Q: What does DFT-r2SCAN give for CuClI (space group P1) (ordered P1 structure with 62% unlike-atom pairs)?
A: The density of states within about 0.4 eV of the Fermi level is 0.542 states/eV per atom.

Task: estimate the DFT-r2SCAN result for TiNb11 (space group Cmmm).
Answer: lattice constant a 4.667 Å, lattice constant b 13.99 Å, lattice constant c 6.594 Å, density 8.251 g/cm³, mean distance to the nearest neighbour 2.839 Å and longest distance from Nb to its first shell of neighbours 2.881 Å